{"formula": "rhombohedral ordered CdSe0.125Te0.875", "sg": "R3m, No. 160", "case": "Va_Te^0 (site 4 of 7), 48-atom simulation cell, with respect to the elemental phases", "xc": "PET-OMat-S (machine-learned potential)", "defect formation energy [eV]": 2.49}
{"formula": "Ag2RhCl6", "sg": "R-3", "case": "neutral O interstitial, 36-atom cell, from the pure elements", "xc": "r2SCAN", "remark": "doubtful: it includes the strain energy of another functional's geometry", "defect formation energy [eV]": 2.58}
{"formula": "rhombohedral Co3Sn4", "sg": "R-3m, No. 166", "case": "Va_Co^0 (next to 1 Co and 7 Sn), supercell of 28 atoms, under tin-rich conditions", "xc": "r2SCAN", "defect formation energy [eV]": -0.39}
{"formula": "trigonal Hf2TiTe6", "sg": "P-3m1, No. 164", "case": "Va_Ti^0, 36-atom simulation cell, with respect to the elemental phases", "xc": "PET-OMat-S (machine-learned potential)", "remark": "doubtful: it includes the strain energy of another functional's geometry", "defect formation energy [eV]": 3.32}
{"formula": "orthorhombic Pt2CuAl", "sg": "Pmmm, No. 47", "case": "Va_Al^0, 32-atom simulation cell, with respect to the elemental phases", "xc": "HSE06", "remark": "doubtful: it includes the strain energy of another functional's geometry", "defect formation energy [eV]": 3.59}
{"formula": "orthorhombic CaAuAl", "sg": "Pnma, No. 62", "case": "Va_Ca^0, 24-atom simulation cell, with respect to the elemental phases", "xc": "BEEF-vdW", "remark": "doubtful: it includes the strain energy of another functional's geometry", "defect formation energy [eV]": 2.04}
{"formula": "cubic LiNiH3", "sg": "Pm-3m, No. 221", "case": "B_i^0, 40-atom simulation cell, with respect to the elemental phases", "xc": "HSE06", "remark": "doubtful: it includes the strain energy of another functional's geometry", "defect formation energy [eV]": 2.83}
{"formula": "Pt2Pd4B", "sg": "Fddd", "case": "neutral Pt vacancy, 28-atom cell, from the pure elements", "xc": "TM", "remark": "doubtful: it includes the strain energy of another functional's geometry", "defect formation energy [eV]": 1.84}
{"formula": "trigonal Zr2TiSn2Se10", "sg": "P3m1, No. 156", "case": "Va_Sn^0 (site 2 of 2), 45-atom simulation cell, with respect to the elemental phases", "xc": "BEEF-vdW", "remark": "doubtful: it includes the strain energy of another functional's geometry", "defect formation energy [eV]": 2.17}
{"formula": "monoclinic LiAgBi2Se4", "sg": "P2/m, No. 10", "case": "Va_Bi^0 (site 2 of 2), 32-atom simulation cell, with respect to the elemental phases", "xc": "HSE06", "remark": "doubtful: it includes the strain energy of another functional's geometry", "defect formation energy [eV]": 3.15}
{"formula": "kononovite (NaMgSO4F)", "case": "Mg_Na^0, 32-atom simulation cell, with respect to the elemental phases", "xc": "LAK", "remark": "doubtful: it includes the strain energy of another functional's geometry", "defect formation energy [eV]": 3.46}
{"formula": "orthorhombic Co5Cu3", "sg": "Fmm2, No. 42", "case": "Va_Co^0 (next to 7 Co and 5 Cu), supercell of 32 atoms, under cobalt-rich conditions", "xc": "r2SCAN", "defect formation energy [eV]": 1.46}
{"formula": "tetragonal CoGa5", "sg": "I4/mcm, No. 140", "case": "Va_Co^0, supercell of 24 atoms, under cobalt-rich conditions", "xc": "PBEsol", "defect formation energy [eV]": 1.65}
{"formula": "rhombohedral Au3Al2", "sg": "R-3m, No. 166", "case": "Al_Au^0 (12-fold site), supercell of 35 atoms, under gold-rich conditions", "xc": "r2SCAN", "defect formation energy [eV]": 0.70}
{"formula": "tetragonal HfZrN2O", "sg": "I4mm, No. 107", "case": "Va_Zr^0, 25-atom simulation cell, with respect to the elemental phases", "xc": "r2SCAN", "defect formation energy [eV]": 14.36}
{"formula": "Rb2FeSe2O6", "sg": "R-3m", "case": "neutral Fe-on-Se antisite, 44-atom cell, from the pure elements", "xc": "vdW-DF-cx", "remark": "doubtful: it includes the strain energy of another functional's geometry", "defect formation energy [eV]": -1.52}
{"formula": "CaSnN2", "sg": "I-42d", "case": "neutral N vacancy, 32-atom cell, from the pure elements", "xc": "HSE06", "remark": "doubtful: it includes the strain energy of another functional's geometry", "defect formation energy [eV]": 2.02}
{"formula": "trigonal Hf3TaSe8", "sg": "P-3m1, No. 164", "case": "Hf_i^0, 36-atom simulation cell, with respect to the elemental phases", "xc": "r²SCAN+D3(BJ)", "defect formation energy [eV]": -1.62}
{"formula": "orthorhombic Mo12PtSi3", "sg": "Pmmm, No. 47", "case": "Va_Mo^0 (site 3 of 5), 32-atom simulation cell, with respect to the elemental phases", "xc": "HSE06", "remark": "doubtful: it includes the strain energy of another functional's geometry", "defect formation energy [eV]": 3.27}
{"formula": "orthorhombic SrIrIn2Ga2", "sg": "Pmma, No. 51", "case": "Ir_i^0, 24-atom simulation cell, with respect to the elemental phases", "xc": "r²SCAN+SOC", "remark": "doubtful: it includes the strain energy of another functional's geometry", "defect formation energy [eV]": 0.50}
{"formula": "triclinic ordered In0.875Al0.125Sb", "sg": "P1, No. 1", "case": "Va_Sb^0 (site 3 of 8), 32-atom simulation cell, with respect to the elemental phases", "xc": "optB86b-vdW", "remark": "doubtful: it includes the strain energy of another functional's geometry", "defect formation energy [eV]": 1.73}
{"formula": "trigonal TaPt3Se6Te2", "sg": "P3m1, No. 156", "case": "Te_Pt^0 (site 3 of 3), 36-atom simulation cell, with respect to the elemental phases", "xc": "HSE06+D3(BJ)", "remark": "doubtful: it includes the strain energy of another functional's geometry", "defect formation energy [eV]": 1.69}
{"formula": "tetragonal RhPdIn2", "sg": "P4/mmm, No. 123", "case": "Pd_Rh^0, 32-atom simulation cell, with respect to the elemental phases", "xc": "r²SCAN+SOC", "remark": "doubtful: it includes the strain energy of another functional's geometry", "defect formation energy [eV]": -0.02}
{"formula": "hexagonal SrPd3Au2", "sg": "P6/mmm, No. 191", "case": "Sr_i^0, 36-atom simulation cell, with respect to the elemental phases", "xc": "HSE06", "remark": "doubtful: it includes the strain energy of another functional's geometry", "defect formation energy [eV]": -0.20}
{"formula": "tetragonal Ga4PAs2Sb", "sg": "P-42m, No. 111", "case": "P_As^0, 32-atom simulation cell, with respect to the elemental phases", "xc": "MACE-MPA-0 (machine-learned potential)", "defect formation energy [eV]": -0.08}
{"formula": "monoclinic In2Ga2N3As", "sg": "Cm, No. 8", "case": "As_Ga^0 (site 1 of 2), 32-atom simulation cell, with respect to the elemental phases", "xc": "r2SCAN", "defect formation energy [eV]": 3.14}
{"formula": "monoclinic BaFeNiP2", "sg": "C2, No. 5", "case": "Va_Fe^0, 30-atom simulation cell, with respect to the elemental phases", "xc": "r2SCAN", "defect formation energy [eV]": 1.31}
{"formula": "rhombohedral Na2CdSnCl6", "sg": "R3, No. 146", "case": "Cu_i^0, 30-atom simulation cell, with respect to the elemental phases", "xc": "HSE06", "remark": "doubtful: it includes the strain energy of another functional's geometry", "defect formation energy [eV]": 2.00}
{"formula": "tetragonal Sc2InN3", "sg": "P4/mmm, No. 123", "case": "Va_In^0, 48-atom simulation cell, with respect to the elemental phases", "xc": "HSE06", "remark": "doubtful: it includes the strain energy of another functional's geometry", "defect formation energy [eV]": 5.82}
{"formula": "orthorhombic ordered GaP0.5As0.5", "sg": "Pmc21, No. 26", "case": "Va_Ga^0 (site 3 of 4), 32-atom simulation cell, with respect to the elemental phases", "xc": "HSE06", "remark": "doubtful: it includes the strain energy of another functional's geometry", "defect formation energy [eV]": 4.28}
{"formula": "tetragonal Cs2SrMgBi2", "sg": "P-4m2, No. 115", "case": "Va_Sr^0, 24-atom simulation cell, with respect to the elemental phases", "xc": "r2SCAN", "defect formation energy [eV]": 3.53}
{"formula": "trigonal MgZn2SeTe2", "sg": "P3m1, No. 156", "case": "H_i^0, 24-atom simulation cell, with respect to the elemental phases", "xc": "optPBE-vdW", "remark": "doubtful: it includes the strain energy of another functional's geometry", "defect formation energy [eV]": 1.57}